Computed values

Within PET-OMAD-S (machine-learned potential), half-Heusler PdScSb is found to have a compression modulus of 101 GPa.